DD-RSH-CAM gives Ce substituting for Hf in o-HfO2 in Pca21, no. 29 (remark: not checked against measurements) a zero-phonon line for hole capture in charge state -1 of 4.32 eV, a Franck–Condon relaxation energy on hole trapping by the -1 charge state of 1.14 eV, an average vibrational quantum for hole capture by a center of charge -1 of 76 meV, a lower bound on the HR factor for hole capture at charge -1 of 15.1, a crossing-point barrier for nonradiative multiphonon hole capture by the center in charge state -1 of 2.20 eV and a PL peak position for radiative hole capture by the -1 charge state of 3.17 eV. r2SCAN on HSE06 geometries predicts that a defect pair of Pd on a lattice site and an interstitial H atom in diamond cubic Si (charge 0, spin 1/2, about C1 symmetry, nucleus: Pd with 1 H at 1.66 Å and 4 Si at 2.33 to 2.44 Å, part of the defect, 2.41 Å from the atom with the most spin) (remark: transition-metal guests' couplings missed their lab check; the orbital term is left out, and may be large) has a b(¹⁰⁵Pd) [A∥ = a + 2b] of -21.1 MHz.